First-principles data

Within DFT-PBEsol, the band of the C-C stretch of CH3 bonded to C (mixed with the wag of CH2 bonded to C and Si; one mode per cell) at the reacting site after the step O-H* + Si(nPr)Cl3 → O-Si(nPr)Cl2* + HCl on SiO2 (amorphous, surface OH: 4.1 nm⁻²) (A_cell = 1.5 nm²) (remark: one small patch, and a learned potential made the glass; the product may have lower forms) is found to have a mean bond length ⟨r⟩ of the stretching bonds of 1.522 Å.

Within r2SCAN with semicore states, a Zn atom (bonded to 5 O at 1.94 to 2.25 Å) in a-InGaZnO (In:Ga:Zn = 1:3:2) (defect-free, melt-quenched sample 1) (remark: such values missed their lab check; a learned potential made the glass) is found to have an electric quadrupole interaction constant C_Q(⁶⁷Zn) of -20.0 MHz.

Within DFT-HSE06, the F_O defect in melt-quenched amorphous InGaZnO4 (quench rate: 270 K/ps) (averaged over sites, EF = CBM, ½F2 and ½O2 references) (remark: a learned potential made the glass; not checked against measurements) is found to have a defect formation energy E^f[X^q] for q = +1 of -0.73 eV.

A free-standing (111) nanofilm (thickness 1.11 nm) of cubic iridium (space group #225) (thickness: 5 atomic layers, top-side adsorbate: ordered H at 7.8 atoms/nm², temperature: 300 K, transport direction: [1-21]) was studied in PBEsol + non-self-consistent spin-orbit coupling on rescaled r2SCAN geometries (remark: not checked against measurements), where its ballistic electrical conductance per unit transverse length equals 20.5 G₀/nm, its G_ballistic/A equals 1.43 ×10¹⁵ S/m², its area-normalized ballistic conductance relative to bulk equals 0.747, its conductivity ratio σ/σ_bulk assuming equal, constant relaxation times equals 0.529 and its G_bal/G_bal,clean along the same crystal direction equals 0.835.

The H_i-H_i associate in h-boron nitride (space group #194) (at the measured lattice, charge +1, spin 1/2, about Cs symmetry, nucleus: H with 1 B at 1.34 Å, part of the defect and with the most spin) was studied in r2SCAN on HSE06 geometries (remark: this charge is never the stable one), where its ¹H Fermi contact coupling equals 719 MHz, its ¹H anisotropic hyperfine constant b (A∥ = a + 2b) equals 11.1 MHz and its integrated spin magnetization in the atom's Voronoi volume equals 0.322 electrons.

Within DFT-HSE06, the point defect La_Zr in monoclinic zirconium oxide (charge +2, spin 3/2, about C1 symmetry, nucleus: O with 3 Zr at 2.14 to 2.20 Å, 1 La at 2.38 Å and 1 O at 2.39 Å, 2.39 Å from the atom with the most spin) (remark: a lower, rearranged state exists) is found to have a smallest-magnitude principal value of the ¹⁷O hyperfine tensor of 0.95 MHz, a ¹⁷O principal hyperfine coupling constant (middle by magnitude) of 1.17 MHz, a principal component of A(¹⁷O) with the largest absolute value of -9.26 MHz and a core spin-polarisation contribution to A_iso(¹⁷O) of 2.86 MHz.

Within rev-vdW-DF2, the decomposition of adsorbed SiF2 to adsorbed SiF and adsorbed F on the silicon-terminated (10-11) face of hexagonal MoSi2 (remark: not checked against measurements) is found to have a reaction energy with each species adsorbed separately of 0.07 eV.

Within r2SCAN on r2SCAN+rVV10 geometries, a C atom (bonded to 3 H and N; one of 2 alike) of intact adsorbed HNMe2 on clean β-Si3N4(0001) surface (θ = 0.67 nm⁻²) (remark: the surface is metastable, as it has a lower form) is found to have a ground-state QTAIM charge of C of 0.22 e, a Bader charge on core-ionised C, counting the hole's positive charge of -0.78 e and a screening electrons gained by the adsorbate with the core hole (Bader count, which overstates charge transfer) of 0.16.

RuAl (space group Pm-3m) (in tension along [110], other stresses relaxed) was studied in DFT-r2SCAN (remark: run without spin, though a magnetic state lies lower at the highest stress; past the first instability in r2SCAN), where its volume change at 32.5% tensile strain equals 21.8 %.

Within one-shot HSE06 on r2SCAN+rVV10 orbitals and geometries, a free-standing (111) film of 5 cation layers cut from monoclinic (P21/c) HfO2 (with 1 HF taken up on each face per 49 Å² cell) (remark: not checked against measurements) is found to have a surface formation energy (mean of both faces, relative to the crystal and free HF at 0 K) of 0.65 J/m², an E_rel w.r.t. monoclinic P21/c bulk and HF(g) at 0 K of 197.5 meV per cation and a binding energy per adsorbed HF relative to the pristine film (negative for favorable binding) of -2.122 eV.

The reaction O-H* + SiMe3(NMe2) → O-SiMe3* + HNMe2 (SiMe3(NMe2) = (dimethylamino)trimethylsilane) on amorphous Si2N2O with 1.7 NH2, 3.4 OH and 3.4 NH per nm² (1.18 nm² cell) was studied in r2SCAN+rVV10 (remark: this method missed its lab check on barriers; its edge-sharing tetrahedra may be unusually reactive; one patch of a glass that a learned potential made; the slab has a lower form), where its activation energy Ea referenced to the adsorbed state equals 0.50 eV and its transition-state energy relative to the separated reactants equals -0.30 eV.

cyclo-C(CF3)CHC(CF3)OSiO adsorbed on Rh(111) was studied in RPBE//rev-vdW-DF2 (remark: the same calculation in rev-vdW-DF2 missed its lab check), where its formation energy against HF(g), CH4(g), H2O(g), SiH4(g) and H2(g) equals 10.04 eV.